Q: What does DFT (r2SCAN) give for the (010) surface of CoIn2 (P-1) (ending in In over In, In and 2 Co)?
A: The electron work function is 4.4 eV.

Q: What does DFT (r2SCAN) give for a dilute Mn solute in ScZrMo4 (F-43m) (remark: it replaces Mo)?
A: The enthalpy of dissolution per solute atom at saturation is 0.35 eV, the relaxation volume ΔV_rel is -3.2 Å³ per solute atom and the magnetic moment of the solute atom is 2.9 μB.